DFT results

| Crystal | Functional | Valence offset (film less substrate) [eV] | Conduction offset (film less substrate) [eV] |
|---|---|---|---|
| cubic PbSe(100)/cubic MgSe(100) | r²SCAN+rVV10 with HSE06 band edges | 0.895 | -1.33 |
| P63/mmc Al5C3N(0001) on F-43m AlSb(111)A, fit 2 | r²SCAN+rVV10 with HSE06 band edges | -1.41 | -0.660 |
| cubic SnTe(110)/cubic Y₂O₃(110) | r²SCAN+rVV10 with HSE06 band edges | 3.88 | -1.54 |
| orthorhombic Ba₅Sb₄(100)/cubic BaSnO₃(100) | r²SCAN+rVV10 with HSE06 band edges | 3.15 | 1.28 |